orthorhombic FeSiB in Cmcm was studied in r²SCAN, for the best-conducting or the mean polarisation (remark: above a zero of ε1 at 1.89 eV that is too damped to count), where its lowest plasmon energy (best-conducting or mean polarization) equals 21.80 eV.
Within PBEsol, for the best-conducting or the mean polarisation, orthorhombic Y$_{3}$MgAl in Cmcm (wavelength: 555, thickness: 200) (remark: above a zero of ε1 at 0.71 eV that is too damped to count) is found to have a lowest plasmon energy (best-conducting or mean polarization) of 12.00 eV.
orthorhombic Sc$_{5}$SbSe$_{4}$ in Immm (wavelength: 555, thickness: 200) was studied in PBEsol, for the best-conducting or the mean polarisation (remark: above a zero of ε1 at 1.63 eV that is too damped to count), where its lowest plasmon energy (best-conducting or mean polarization) equals 17.34 eV.
tetragonal Ta$_{2}$Se in P4/nmm was studied in r²SCAN+rVV10, for the best-conducting or the mean polarisation (remark: above a zero of ε1 at 0.88 eV that is too damped to count), where its lowest plasmon energy (best-conducting or mean polarization) equals 21.89 eV.
Within r²SCAN, for the best-conducting or the mean polarisation, tetragonal Hf$_{4}$MnZn$_{3}$ in P4/mmm (remark: above a zero of ε1 at 0.67 eV that is too damped to count) is found to have a lowest plasmon energy (best-conducting or mean polarization) of 15.76 eV.
Within r²SCAN, for the best-conducting or the mean polarisation, hexagonal Mn$_{3}$Ge (remark: above a zero of ε1 at 0.39 eV that is too damped to count) is found to have a lowest plasmon energy (best-conducting or mean polarization) of 16.85 eV.
orthorhombic Sc$_{3}$ZrN$_{4}$ in Cmmm (wavelength: 633, thickness: 10) was studied in r²SCAN, for the best-conducting or the mean polarisation, where its lowest plasmon energy (best-conducting or mean polarization) equals 1.81 eV and its photon energy for an interband contribution of 1 to the imaginary permittivity (light polarized along the best-conducting direction or polarization-averaged) equals 0.68 eV.
Ti13Ni2 in P-1 was studied in r²SCAN+rVV10, for the best-conducting or the mean polarisation, where its lowest plasmon energy (best-conducting or mean polarization) equals 16.94 eV.
monoclinic Ag$_{3}$BiSe$_{4}$ in C2/m was studied in r²SCAN+rVV10, for the best-conducting or the mean polarisation (remark: above a zero of ε1 at 1.77 eV that is too damped to count), where its lowest plasmon energy (best-conducting or mean polarization) equals 15.57 eV.
Within r²SCAN, for the best-conducting or the mean polarisation, tetragonal Al$_{11}$S$_{16}$ in P$\bar{4}$m2 is found to have a lowest plasmon energy (best-conducting or mean polarization) of 1.06 eV.
monoclinic Sr$_{5}$Hg$_{2}$ in C2/c (wavelength: 555, thickness: 200) was studied in PBEsol, for the best-conducting or the mean polarisation, where its lowest plasmon energy (best-conducting or mean polarization) equals 4.09 eV.
Within r²SCAN, for the best-conducting or the mean polarisation, monoclinic Sc$_{5}$Zr$_{4}$N$_{10}$ in C2/m is found to have a lowest plasmon energy (best-conducting or mean polarization) of 1.15 eV.
orthorhombic Sc$_{2}$ZrN$_{3}$ in Immm (wavelength: 633, thickness: 10) was studied in PBEsol, for the best-conducting or the mean polarisation, where its lowest plasmon energy (best-conducting or mean polarization) equals 1.89 eV.
Er3RuC4 in Immm was studied in r²SCAN, for the best-conducting or the mean polarisation (remark: above a zero of ε1 at 0.79 eV that is too damped to count), where its lowest plasmon energy (best-conducting or mean polarization) equals 17.48 eV.
Within r²SCAN, for the best-conducting or the mean polarisation, tetragonal IrCu$_{2}$Ga$_{7}$ in P4/mnc (remark: above a zero of ε1 at 1.69 eV that is too damped to count) is found to have a lowest plasmon energy (best-conducting or mean polarization) of 15.05 eV.
Within PBEsol, for the best-conducting or the mean polarisation, tetragonal BaOsSi in P4/nmm (wavelength: 633, thickness: 10) (remark: above a zero of ε1 at 0.43 eV that is too damped to count) is found to have a lowest plasmon energy (best-conducting or mean polarization) of 12.12 eV.
tetragonal TcZnSn$_{4}$ in I4/mcm was studied in r²SCAN, for the best-conducting or the mean polarisation (remark: above a zero of ε1 at 0.98 eV that is too damped to count), where its lowest plasmon energy (best-conducting or mean polarization) equals 15.36 eV.
Within r²SCAN, for the best-conducting or the mean polarisation, Sc3AsTe2 in R-3m (remark: above a zero of ε1 at 1.41 eV that is too damped to count) is found to have a lowest plasmon energy (best-conducting or mean polarization) of 16.95 eV.
tetragonal Fe$_{4}$AlSi$_{3}$ in P4/mmm was studied in r²SCAN, for the best-conducting or the mean polarisation, where its lowest plasmon energy (best-conducting or mean polarization) equals 1.05 eV.
Within r²SCAN, for the best-conducting or the mean polarisation, Zr2Fe3Ge in P63/mmc (remark: above a zero of ε1 at 0.39 eV that is too damped to count) is found to have a lowest plasmon energy (best-conducting or mean polarization) of 18.02 eV.
orthorhombic Co$_{3}$Ni$_{5}$ in Cmmm was studied in r²SCAN, for the best-conducting or the mean polarisation (remark: above a zero of ε1 at 6.05 eV that is too damped to count), where its lowest plasmon energy (best-conducting or mean polarization) equals 11.64 eV.
orthorhombic Pr$_{3}$NiSn$_{7}$ in Amm2 was studied in r²SCAN, for the best-conducting or the mean polarisation, where its lowest plasmon energy (best-conducting or mean polarization) equals 13.54 eV.
Within r²SCAN, for the best-conducting or the mean polarisation, orthorhombic Pd$_{5}$Al$_{3}$ in Pbam (remark: above a zero of ε1 at 4.09 eV that is too damped to count) is found to have a lowest plasmon energy (best-conducting or mean polarization) of 17.97 eV.
tetragonal Fe$_{4}$Al$_{3}$Si in P4/mmm was studied in r²SCAN, for the best-conducting or the mean polarisation (remark: above a zero of ε1 at 1.64 eV that is too damped to count), where its lowest plasmon energy (best-conducting or mean polarization) equals 20.24 eV.